At the DD-RSH-CAM level, a N interstitial (N_i) in gamma-indium monoselenide shows a distance from the N atom to its nearest neighbour, In (charge 0) of 2.08 Å and a distance from the N atom to its nearest neighbour, In (charge -1) of 2.07 Å.